First-principles data

Task: estimate the HSE result for Hf2ZrGeO8 [I-42m, no. 121].
Answer: computed minimum direct energy gap 6.08 eV

Task: estimate the r²SCAN result for Na6PbO5 [I4mm].
Answer: net magnetization 0.00 μB per atom

Task: estimate the r2SCAN+rVV10, from the Fermi surface result for La2Ga2P [R-3m].
Answer: directionally averaged Drude plasma energy 2.75 eV

Q: What does r2SCAN, of the electrons alone, at long wavelengths give for trirutile-type Li2TiF6?
A: The refr. index is 1.541 and the optical anisotropy Δn is 0.022.

Q: What does r²SCAN give for Sr2TaN3 [Cmc21]?
A: The r2SCAN electronic dielectric constant is 6.02.

Q: What does r²SCAN give for Ho2CBi [P63/mmc, no. 194]?
A: The D_calc is 10.29 g/cc, the E_hull (compound itself excluded from the hull) is 28 meV atom⁻¹ and the density of states at the Fermi level is 0.26 per eV per atom.

Q: What does r2SCAN, of the electrons alone, at long wavelengths give for BaPbHf2S6 [Pmn21, no. 31]?
A: The optical anisotropy Δn is 0.017 and the refr. index is 2.966.

Q: What does r²SCAN give for Rb2HfO3 [Cmcm]?
A: The net magnetization is 0.00 μB per atom.

Task: estimate the r²SCAN result for Li2CuTaO4 [P2/c, no. 13].
Answer: formation energy from the elements -2.35 eV/atom

When NiP2 (C2/c) is measured, the formation enthalpy is -40 kcal/mol (298 K).
Task: estimate the r²SCAN result for NiP2 [Pnma, no. 62].
Answer: formation energy from the elements -0.38 eV/atom

Q: What does r2SCAN+rVV10 give for LaPdH4 [P-6, no. 174]?
A: The transport spin polarization (negative if minority spins dominate) is 0.0 %, the rms group velocity of electrons at the Fermi energy is 8.61 10⁵ m/s, the minimum plasma energy ħω_p over all directions is 0.32 eV, the product of bulk resistivity and electron mean free path is 38.0 10⁻¹⁶ Ω m², the ρ × λ (best axis) is 12.8 10⁻¹⁶ Ω m² and the plasma frequency along the direction where it is highest is 5.75 eV.

Task: estimate the HSE06+D3 result for RbMg2InCl6 [Fm-3m, no. 225].
Answer: computed energy band gap 4.81 eV

Q: What does r2SCAN+rVV10, for the best-conducting or the mean polarisation give for In3Te4 [R-3m, no. 166]?
A: The photon energy at which the interband ε2 reaches 1 for the best-conducting or the mean polarization is 0.68 eV and the lowest plasmon energy (best-conducting or mean polarization) is 14.61 eV.

Task: estimate the r2SCAN+D4 result for AuAlS2 [R-3m, no. 166].
Answer: formation energy from the elements -0.86 eV/atom

Q: What does Slack's formula on r2SCAN's elastic constants give for CaNb2O4 [Pbcm, no. 57]?
A: The κL (Slack, 300 K) is 7.1 W m⁻¹ K⁻¹.

Task: estimate the an independent-particle absorption spectrum (r2SCAN, shifted to HSE06's gap) result for RbCuO [Cmcm, no. 63] (remark: by direct transitions alone, 0.07 eV above the indirect gap).
Answer: optical absorption edge taken at α = 1 μm⁻¹ 2.40 eV

Task: estimate the phonons alone in PBEsol, at 300 K result for Sr2AgO2I2 [I4/mmm, no. 139].
Answer: electron mean free path at 300 K 12.8 nm

Q: What does r2SCAN+rVV10 give for Li2ClF3 [C2/m, no. 12]?
A: The D_calc is 2.73 g/cc, the E_hull (compound itself excluded from the hull) is 101 meV atom⁻¹ and the E_coh is 3.42 eV/atom.

Q: What does r²SCAN give for Th2Re3Tc [P63/mmc, no. 194]?
A: The net magnetization is 0.00 μB per atom.

Task: estimate the r2SCAN+rVV10 result for Ca2ScSbO6 [Fm-3m, no. 225] (remark: without LO-TO splitting).
Answer: highest optical phonon frequency at Γ 882 1/cm

Task: estimate the r²SCAN result for KI2O5F [Pc, no. 7].
Answer: ε_inf 3.17

Q: What does the Bethe-Salpeter equation (on r2SCAN's bands) give for RbTlCl2 [P4/mmm, no. 123]?
A: The BSE-calculated electron–hole binding energy of the lowest-lying spin-singlet exciton is 0.415 eV, the first bright exciton energy above S1 is 0.000 meV, the total oscillator strength per unit volume of the lowest-energy bright exciton is 1.53 per nm³ and the f_osc (first bright exciton, optimal polarization) is 2.3 per nm³.

Task: estimate the r²SCAN result for RbPd4Si4 [I4/m, no. 87].
Answer: spectrally averaged (700–1350 nm) volume-normalised absorption of a small nanosphere in water 2.6 μm² per μm³ and spectrally averaged (400–700 nm) volume-normalised absorption of a small nanosphere in water 9.2 μm² per μm³

Task: estimate the G0W0 with spin-orbit coupling result for Cs2HgO2 [I4/mmm, no. 139].
Answer: computed energy band gap 4.10 eV

Q: What does Boltzmann equation in PET-MAD, on a structure that the potential relaxed and DFT didn't give for Rb3Na2ThP3 [C2/m, no. 12] (temperature: 300)?
A: The mean lattice thermal conductivity κL at 300 K (BTE, machine learning potential) is 0.63 W m⁻¹ K⁻¹, the phonon thermal conductivity in the direction of highest conductivity at 300 K from Boltzmann transport calculations with an ML potential is 0.72 W m⁻¹ K⁻¹, the lattice thermal conductivity along the least conductive direction at 300 K (BTE, machine-learned potential) is 0.56 W m⁻¹ K⁻¹, the ratio of maximum to minimum directional lattice thermal conductivity at 300 K from the Boltzmann transport equation with a machine learning interatomic potential is 1.29, the average isotopically pure lattice thermal conductivity at 300 K (BTE, machine-learning potential) is 0.63 W m⁻¹ K⁻¹ and the average phonon linewidth-to-frequency ratio at 300 K from the Boltzmann transport equation with a machine-learned interatomic potential is 4.0 %.

Task: estimate the GGA-PBEsol result for NaGa4 [I4/mmm].
Answer: ρ_max/ρ_min over crystal directions 4.12, electrical resistivity due to phonon scattering at 300 K along the least resistive direction 10.24 μΩ-cm, resistivity of a square wire of width 8 nm at 300 K 25.4 μΩ-cm, electron momentum relaxation time at 300 K (Drude model) 11.4 fs, ħω_p (PBEsol) 5.60 eV and electron-phonon resistivity at 77 K in the Ziman approximation 2.62 μΩ-cm

Task: estimate the r2SCAN, with a core hole result for LaNi4In [Cmmm] (element: Ni).
Answer: mean Ni 2p3/2 core-level binding energy from core-hole calculations 852.12 eV and largest Ni 2p3/2 core-level shift between any two sites 0.05 eV

Q: What does GGA-PBE give for Sr2BeMoN4 [I-4, no. 82]?
A: The D_calc is 4.83 g/cc, the E_hull (compound itself excluded from the hull) is 123 meV atom⁻¹ and the E_coh is 5.07 eV/atom.

Q: What does HSE give for NaLiSr2H6 [Fm-3m]?
A: The computed energy band gap is 2.69 eV.

Q: What does GGA-PBEsol give for LaMg2 [P63/mmc, no. 194]?
A: The ρ(300 K) is 195.7 μΩ-cm.

Q: What does r²SCAN give for MoTcB2C [P63mc]?
A: The D_calc is 7.91 g/cc, the E_hull (compound itself excluded from the hull) is 113 meV atom⁻¹, the E_coh is 6.64 eV/atom and the density of states at the Fermi level is 0.37 per eV per atom.

Task: estimate the optB88-vdW result for NaSnSb [P63mc, no. 186].
Answer: D_calc 4.40 g/cc and density of states at the Fermi level 0.14 per eV per atom